Substitutional Co on the Fe site (Co_Fe) in AlFe2Si (space group No. 123) (1-in-16 replacement) was studied in DFT (PBEsol), where its energy of substitution equals -0.40 eV.

Within vdW-DF3-opt2, the (110) surface of Al3Ni2Ta (space group No. 123) (4.0-Å-thick slab) is found to have an E_vac − EF of 4.61 eV.

Within r²SCAN+SOC, the (11-20) surface of CsLuTe2 (space group No. 166) (6.6-Å-thick slab) is found to have an electron affinity (EA) of 2.56 eV.

Within optPBE-vdW, Cs2NiPdC4N4Br2 (space group I4/mmm) (remark: doubtful) is found to have an average electron effective mass of 0.88 m_e.

Within r2SCAN meta-GGA, a neutral vacant Ge site (Va_Ge) (site 3 of 10) in Ge10SiSn (space group No. 156) (48-atom cell, μi = μi(pure element)) (remark: doubtful) is found to have a formation energy of 2.45 eV.

The (001) surface of VSi2O6 (space group C2/c) (5.0 Å film) was studied in HSE12s (remark: doubtful: this k-mesh is coarse for a metal), where its IP equals 8.26 eV.

Within r²SCAN+D3(BJ)-ATM, a neutral S-on-Ga antisite (S_Ga) (next to 1 Ga, 2 S and 1 Se) in a sheet of Ga2SSe (32 atoms per supercell) is found to have a net spin magnetic moment per cell of 1 μB and a maximum spin magnetic moment on a single atom of 0.426 μB.

Within DFT (PBEsol), the (11-20) surface of CoFe4Mn (space group No. 156) (6.1-Å-thick slab) (remark: doubtful) is found to have an E_vac − EF of 4.22 eV.

Within r2SCAN meta-GGA, a neutral Ag-on-Cu antisite in AuAgCu2 (space group Pmmm) (32-atom cell) is found to have an average outward breathing displacement of the defect's nearest neighbours of 0.052 Å and a greatest distance moved by any host atom of 0.154 Å.

The (100) surface of Co2Ni (space group No. 139) (6.1-Å-thick slab) was studied in DFT (PBEsol), where its electronic DOS in a window of about ±0.2 eV centered on the Fermi energy equals 1.094 states/eV per atom, its spin polarization P close to the Fermi level equals -70.09 % and its maximum spin magnetic moment on a single atom equals 1.855 μB.

Within r²SCAN+rVV10, a neutral vacant I site (Va_I) (next to 1 Cs, 3 In and 2 K) in CsI4In2K (space group No. 10) (32 atoms per supercell) is found to have a net spin magnetic moment per cell of 1 μB and a maximum spin magnetic moment on a single atom of 0.157 μB.

The (001) surface of Rh2In9 (space group P21/c) (9.7 Å film) was studied in HSE06 hybrid DFT, where its calculated band-gap energy equals 0.00 eV.

The (010) surface of Co2Ge4La3 (space group No. 12) (8.3-Å-thick slab) was studied in r2SCAN meta-GGA, where its E_vac − EF equals 3.37 eV.

Within WC, substitutional Rh on the Al site (Rh_Al) in Ca4Al6O13 (tetracalcium trialuminate) (space group No. 217) (1-in-12 replacement) is found to have a calculated maximum gap around the Fermi energy of 1.516 eV and a calculated energy gap between occupied and unoccupied states of 0.393 eV.

The (100) surface of TiTaW4 (space group Cmmm) (4.5 Å film) was studied in HSE06 hybrid DFT, where its electronic DOS in a window of about ±0.2 eV centered on the Fermi energy equals 1.236 states/eV per atom.

Within r²SCAN+D3(BJ), the (0001) surface of LaLuO3 (lanthanum lutetium oxide) (space group No. 148) (10.2-Å-thick slab) is found to have an IP of 2.79 eV.